At the harmonic transition-state theory on rev-vdW-DF2 level, the reaction Ru(dmpd)2* + O* → Ru(dmpd)* + CH3C(CH2)CHC(CH3)CH2O* on Ru(0001) (dmpd: 2,4-dimethylpentadienyl) (remark: this method missed its lab check on barriers; the path may rise further; only an estimate, as no saddle converged) shows a lg(k_f/s⁻¹) at 200 °C, site-normalised, unit coverages of 10.7, a lg(k_f/s⁻¹) at 300 °C, site-normalised, unit coverages of 10.8, a lg(k_f/s⁻¹) at 400 °C, site-normalised, unit coverages of 10.9 and a lg(k_rev/s⁻¹) at 300 °C, site-normalised, unit coverages of -5.0.

According to HSE06, a Ga vacancy near the Al2O3/In0.5Ga0.5As(001) (As-terminated) interface (2.4 Å deep in In0.5Ga0.5As at the lower interface 2, As-terminated In0.5Ga0.5As(001)/Al2O3, 4 As neighbours) (remark: one site in one model; one charge is only metastable; not converged with the cell's size; this method missed its lab check; includes rebonding) has a defect transition level above the valence band of In0.5Ga0.5As for charge -2 → -3, without lattice relaxation after the transition of 1.32 eV, an E_relax after vertical transition (-2 → -3) of 0.57 eV, a defect transition level above the valence band of In0.5Ga0.5As for charge -3 → -2, without lattice relaxation after the transition of 0.10 eV, an E_relax after vertical transition (-3 → -2) of 0.64 eV and a configuration-coordinate difference ΔQ between the -2 and -3 charge states of 17.0 amu^½ Å.

According to HISS, a V_N–Cl complex near the Si3N4/polar Al0.25Ga0.75N interface (1.2 Å into amorphous Si3N4 from interface 1 (metal-polar Al0.25Ga0.75N(0001)/Si3N4)) (remark: one site in one model; a metastable level in HSE06; the same calculation in HSE06 missed its lab check) has an energy of the +2/+1 transition level relative to the valence-band edge of Al0.25Ga0.75N of 3.92 eV.

At the HSE06 level, the (N_O–V_Y) defect complex in cubic Y2O3 [Ia-3, cubic] (charge -1, spin 1/2, on the Y site with 6 O at a mean 2.28 Å, about C1 symmetry, nucleus: Y with 6 O at 2.22 to 2.37 Å, 3.31 Å from the atom with the most spin) (remark: this charge is never the stable one) shows a Voronoi atomic spin population ρ of 0.004 electrons, an atomic p spin population ρ_p (PAW sphere) of 0.001 electrons, an integrated d spin density inside the atomic PAW sphere of 0.004 electrons and a f-projected spin magnetization within the atom's PAW sphere of 0.001 electrons.

According to r2SCAN ΔSCF on r2SCAN+rVV10 geometries, an O atom (in BrHOSb; bonded to H and Sb; accepting an H bond from O, donating an H bond to O) of the adsorbed product of the step O-SbBr2* + H2O → O-SbBr(OH)* + HBr (earlier: SbBr3 binds at O-H and loses Br as HBr) on hydroxylated α-cristobalite SiO2(101) (single silanols, 4.9 OH/nm²) (surface coverage 0.61 nm⁻²) (remark: not checked against measurements; the product may have lower forms) has an O 1s XPS shift due to initial-state effects, relative to O with 2 bonded H neighbors in H2O vapor of 0.84 eV.

According to r2SCAN on r2SCAN+rVV10 geometries, a C atom (in C4H12NSi; bonded to 2 H, N and C; one of 2 alike) of the adsorbed product of the step O-H* + SiH2(NEt2)2 → O-SiH2(NEt2)* + HNEt2 on Ge(100)-(2×1), with one OH and one H on each dimer, and every OH on the same side of the row (coverage 0.78 per nm²) (remark: the product may have lower forms) has an atoms-in-molecules (AIM) charge on C in the ground state of 0.40 e, a Bader charge on C in the core-hole state, including the charge of the hole of -0.73 e, an adsorbate Bader electron gain in the core-hole state (overstates charge transfer) of 0.09 and an initial-state C 1s CLS range over like atoms (max − min) of 0.10 eV.

At the harmonic transition-state theory on optB88-vdW//rev-vdW-DF2 level, the reaction HCOOH* → HCO* + OH* on Rh(111) precovered with 1.9 acac per nm² (1.57 nm² cell, acac: acetylacetonate) (remark: the same calculation in rev-vdW-DF2 missed its lab check on clean surfaces' barriers; any barrier to entering the layer is left out) shows a log10 of the probability of reaction per impinging gas molecule at 300 °C, provided the layer does not block it of -0.4.

According to r²SCAN, a Ga atom (with a share of the trapped electrons; neighbours O at 1.90, 1.90 and 1.91 Å; nearest metal In at 2.76 Å; 1.7 Å from the defect) at an O vacancy holding one H (charge -1; as H on metal; the missing O was bonded to 1 In and 2 Ga; nearest metals Ga at 1.7 Å, Ga at 1.9 Å, In at 1.9 Å, In at 3.2 Å and In at 3.3 Å) in In-Ga-O in the amorphous phase (In:Ga at. ratio 2:1) (remark: a learned potential made the glass; it may ionize in a larger cell; metals trap two of the electrons, and in HSE06 such forms are almost never as stable as charge +1) has an increase in s-electron count within the atomic sphere relative to the same atom without the defect of 0.10.

According to r²SCAN, Br interstitial migration in cubic BN [F-43m, cubic] (path: the lowest for long-range travel, charge -1) (remark: a rival form or path lies close; not checked against measurements) has an activation volume for migration (positive when the barrier increases with pressure) of -2.4 Å³, a rate of change of the diffusion barrier with equibiaxial tensile strain in the (001) plane, lowest value over orientations of 40 meV/%, a maximum ∂E_m/∂ε_biax over orientations, (001) plane, tensile strain positive of 122 meV/%, a min. dE_m/dε over orientations (uniaxial stress ∥ [110], tensile ε > 0) of -105 meV/% and a largest (most positive) strain coefficient of the migration energy among orientations, under uniaxial tension along [110] of 146 meV/%.

According to r2SCAN on HSE06 geometries, Ta_Al in AlN (charge 0, spin 1, about C3v symmetry, nucleus: Ta with 5 N at 2.04 to 2.65 Å, part of the defect and with the most spin) (remark: transition-metal guests' couplings missed their lab check; the orbital term is left out, and may be large; the isotropic part lacks core polarization; in a test radical the isotropic part was over 25% off the all-electron value) has a ¹⁸¹Ta anisotropic hyperfine parameter b (A∥ = a + 2b) of 20.8 MHz.

At the r2SCAN on r2SCAN+rVV10 geometries level, a surface Cu atom (bonded to H and 8 Cu, and to Ge of the adsorbate; 0.1 Å above the adsorbate-free surface's top heavy atom; one of 3 alike) beside reacted GeH4 (split into GeH3 (on Cu) and H (on Cu)) on clean Cu(100) (surface coverage 0.99 nm⁻²) (remark: other products may be lower) shows an atoms-in-molecules (AIM) charge on Cu in the ground state of 0.08 e, a Bader charge on Cu in the core-hole state, including the charge of the hole of 0.57 e and an initial-state Cu 2p3/2 CLS range over like atoms (max − min) of 0.10 eV.

According to HISS, C substituting for O near the a-Al2O3/a-In3GaZn2O8 interface (2.3 Å deep in a-In3GaZn2O8, measured from interface 1) (remark: one site in one model; the glass itself may hold the carrier; a nearby site is lower; a lower state of another sort isn't counted; includes a wider rearrangement of the stack; an unsure charge correction; the same calculation in HSE06 missed its lab check) has a (+6/+4) charge transition level above the VBM of amorphous In3GaZn2O8 of 3.16 eV.

At the harmonic transition-state theory on r2SCAN+rVV10//rev-vdW-DF2 level, the reaction HfCp2(NH)* → HfCp2* + NH* on Hf/N-terminated HfN(100) (remark: the same calculation in rev-vdW-DF2 missed its lab check on barriers; the barrier may be far too high, as the path may not begin at the reactant's lowest pose) shows a lg(k_rev/s⁻¹) at 300 °C, site-normalised, unit coverages of 6.9.

According to PBEsol ΔSCF on r2SCAN+rVV10 geometries, an O atom (in OH; bonded to H, and to 3 Pd of the surface) of the adsorbed product of the step H2O → OH* + H* (H2O dissociates at a bond to H) on clean Pd(111) (surface coverage 0.95 nm⁻²) (remark: the product may have lower forms) has an O 1s core-level binding energy relative to E_F (calibrated against one experimental peak) of 530.69 eV.

According to rev-vdW-DF2 on r2SCAN+rVV10 geometries, one Ar atom in amorphous ZrSiO4 (at one cell's lowest site, centred 1.95 Å from the nearest atom of the undisturbed glass, closest contact Ar to O 2.77 Å) (remark: not checked against measurements; a learned potential made the glass; bonds of the glass change) has an incorporation energy relative to the isolated gas species (negative if bound) of 0.41 eV.

According to r2SCAN+rVV10 on rescaled r2SCAN geometries, N_i in tetragonal IrO2 [P4_2/mnm, tetragonal] (most stable, N replaces an O atom and kicks it out, 1 O around N, host O displaced off lattice sites, μ_N from NH3 decomposing to give off H2) (remark: not checked against measurements) has an energy of solution ΔE_sol (ZPE not included) of 4.90 eV and a solution energy including r2SCAN zero-point energy of 4.52 eV.

At the ωB97M-V//ωB97X-D3(BJ) level, the gas-phase dissociation VCl3(NEt2)⁺ → VCl2(NEt2) + Cl⁺ (remark: not checked against measurements; the double hybrid and the other functionals disagree; a structure keeps a stray imaginary mode; the ion is at best metastable) shows an energy of dissociation at 0 K of 7.70 eV.

According to LAK on r2SCAN geometries, an O atom (bonded to 1 In and 2 Ga; to 1 In and 3 Ga without the defect; 3.65 Å from the defect) at interstitial H (charge -1; as a hydroxyl; nearest metals Ga at 2.3 Å, Zn at 2.5 Å, In at 2.6 Å, Ga at 3.1 Å and In at 3.1 Å) in amorphous In-Ga-Zn-O (In:Ga:Zn = 2:3:1) (remark: such values missed their lab check; a learned potential made the glass; metals trap two of the electrons, and in HSE06 such forms are almost never as stable as charge +1; includes a lasting rearrangement of the glass) has a ¹⁷O quadrupolar coupling constant C_Q of 5.52 MHz.

At the HSE06 on r2SCAN geometries level, an O atom (neighbours Ga at 1.88 Å (which has 4 O), Ga at 1.90 Å (3 O), Ga at 1.91 Å (4 O); 1.79 Å from the defect) at an O vacancy (charge +1; the missing O was bonded to 3 Ga; nearest metals Ga at 2.1 Å, Ga at 2.5 Å, Ga at 2.6 Å, Zn at 2.7 Å and Ga at 3.5 Å) in amorphous In-Ga-Zn oxide (In:Ga:Zn = 1:3:2) (remark: not checked against measurements; a learned potential made the glass; this form is never the stable one in HSE06) shows a contact hyperfine parameter for O-17 of -80.0 MHz, a ¹⁷O hyperfine principal value (smallest in magnitude) of -68.0 MHz, a ¹⁷O hyperfine coupling A_yy (intermediate-magnitude principal value) of -69.0 MHz and a principal value of A(¹⁷O) with the largest magnitude of -104 MHz.

According to r2SCAN-D4//ωB97X-D3(BJ), the reactant complex of the gas-phase protolysis HfCl2F2 + HF → HfClF3 + HCl (singlet) (remark: not checked against measurements) has an enthalpy relative to the separated reactants at 298 K of -38.4 kJ/mol.

According to ωB97M-V//r2SCAN+rVV10, CH4 on the fully Si–F terminated Si(111) surface (intact molecule, surface coverage 0.87 nm^-2) (remark: not checked against measurements; an idealized termination) has an energy of adsorption, negative when adsorption is favorable of -0.09 eV.

At the HISS + transition-state theory with r2SCAN prefactors level, interstitial hydrogen in amorphous indium zinc oxide (In:Zn = 1:5) (sample #4, 150 atoms) (remark: a learned potential made the glass; the activation energy is too high, to judge by measurements) shows a lg(D_0 / cm² s⁻¹), charge state +1, Arrhenius fit over 100–400 °C of -3.0.

At the binary-encounter-Bethe (BEB) theory on Hartree-Fock orbitals with an ωB97M-V threshold level, gaseous BMe2(OSiH3) (name: dimethyl(siloxy)borane) (remark: this method missed its lab check) shows a maximum total ionisation cross section by electron impact of 12.7 Å².

At the transition-state theory on rev-vdW-DF2//r2SCAN+rVV10 level, the ligand transfer F* + HCl → Cl* + HF, which hands Cl to the added Ga atom (originally bonded to 6 F) on (01-12) surface of GaF3 with one extra GaF3 unit (2.01 nm^2 surface supercell) (remark: r2SCAN+rVV10 missed its lab check on barriers; a barrierless path may exist; a surface atom is also pulled from its site; the saddle may be that of another motion) shows a log10 of the gas-surface reaction rate per open site in s⁻¹ at 1 Torr and 150 °C, gas phase as the initial state of 1.1, a log10 of the gas-surface reaction rate per open site in s⁻¹ at 1 Torr and 250 °C, gas phase as the initial state of 1.4, a log10 of the gas-surface reaction rate per open site in s⁻¹ at 1 Torr and 350 °C, gas phase as the initial state of 1.6, a log10 k_ads→TS (s⁻¹) at 150 °C, adsorbed state as reactant of 8.3, a log10 k_ads→TS (s⁻¹) at 250 °C, adsorbed state as reactant of 9.0 and a log10 k_ads→TS (s⁻¹) at 350 °C, adsorbed state as reactant of 9.4.

At the ωB97X-D3(BJ) level, the gas-phase formation of Al(C2H5)(OH)2 and C2H6 from Al(C2H5)2(OH) and H2O by protonolysis shows a change in entropy from reactants to products at 298 K and 1 bar of -6.0 J/(mol K) and a ΔZPE_rxn of 7.0 kJ/mol.

At the HSE06 level, Si_i in antimonselite (Sb2Se3) shows a closest silicon–selenium distance, charge state +4 of 2.22 angstrom, a closest silicon–selenium distance, charge state +2 of 2.26 angstrom and a closest silicon–selenium distance, charge state 0 of 2.28 angstrom.

At the HISS level, a Si3≡Si• dangling bond near the HfO2/Si(001) interface (0.7 Å into the Si from interface 2, the lower (001) face of Si against HfO2, total charge 0, reaction: Si-H + NH3 → Si-NH2 + H2) (remark: one path at one site in one model; an end point may not be fully relaxed; not checked against measurements) shows an IS energy vs. isolated neutral passivated site + NH3(g) of -0.46 eV.

According to r2SCAN+rVV10//rev-vdW-DF2, CH2NC* dissociation to CHNC* + H* on the RuAl(110) surface exposing both Al and Ru (remark: the same calculation in rev-vdW-DF2 missed its lab check; the barrier may be far too high, as the path may not begin at the reactant's lowest pose; the slab's lower magnetic state isn't used) has an activation energy from the adsorbed reactant of 0.44 eV.

At the HISS level, a C dangling bond (backed by three Si, a C adatom over a second-layer C) with P in place of the C near the interface of SiO2 on the polar faces of 4H-SiC (0.4 Å into a-SiO2 from interface 1, SiO2/4H-SiC(0001) (Si face)) (remark: one site in one model; shallow levels aren't counted) shows a stable charge state in the p-type limit (E_F at the top of the 4H-SiC valence band) of 2 e and a thermodynamically stable charge state with the Fermi level at the 4H-SiC CBM of 0.00 e.

At the HSE06 level, Si on Ga's site next to a vacancy of Ga in zinc-blende GaP [F-43m] (charge 0, spin 1, about Cs symmetry, nucleus: P with 4 Ga at 2.36 to 2.38 Å, 3.84 Å from the atom with the most spin, mean of 2 alike) shows a Voronoi atomic spin population ρ of 0.043 electrons, a s-orbital spin population in the atom's PAW sphere of 0.002 electrons and an atomic p spin population ρ_p (PAW sphere) of 0.026 electrons.

At the DD-PBE0 on HSE06 geometries level, the (Mn_Ga–Zn_Ga) defect complex in GaN (charge 0, spin 3/2, about Cs symmetry, nucleus: Ga with 4 N at 1.94 to 1.98 Å, 3.18 Å from the atom with the most spin, mean of 2 alike) (remark: the isotropic part lacks core polarization) shows a gallium-69 contact hyperfine constant of 12.2 MHz and a b(⁶⁹Ga) (axial hf term, A∥ = a + 2b) of 0.78 MHz.

According to RPBE on r2SCAN+rVV10 geometries, a shorted capacitor of wurtzite Al0.67Sc0.33N (0001) on Pt(111) and under Nb-ended NbN(111) (8 cation planes thick, ordered alloy with zigzag chains of the rarer cation, fcc Pt and rock-salt NbN strained to fit the film, abrupt single-domain model) (remark: not checked against measurements; the top electrode is strained by up to 5.0%; a band edge is near the Fermi level in r2SCAN+rVV10, so carriers may spill into the film; such voltages were far off in lab checks, mostly with the wrong sign) has a built-in voltage (Φ_Bn,top − Φ_Bn,bottom)/q at D = 0 of -1.10 V.